a Si dangling bond (backed by three Si) near the interface of SiO2 on Si(001) under 1.5% biaxial tension, 0.9 Å into the Si from interface 2 / TASK (remark: one site in one model; one charge is only metastable; the same calculation in HSE06 failed its lab check) / (+1/0) charge transition level above the Si VBM -0.50 eV